{"formula": "CN adsorbed on Pt(111)", "xc": "rev-vdW-DF2", "adsorbate net charge from Bader charge analysis [e]": -0.43, "Δφ on adsorption at 1.29 nm² per adsorbate [eV]": 0.21, "highest-frequency harmonic mode of the adsorbate [cm-1]": 1688}